freestanding HfO₂ membrane with (111) faces and 5 cation layers, derived from the polar oIII polymorph (Pca2_1), polar axis along c, 3 HCl adsorbed on each surface per 45 Å² cell
functional: r²SCAN+rVV10
remark: not checked against measurements
mean bond length of Cl bound to 2 cations (at the polarization's positive face): 2.71 Å
mean Bader charge of Cl bound to 2 cations (at the polarization's positive face): -0.70 e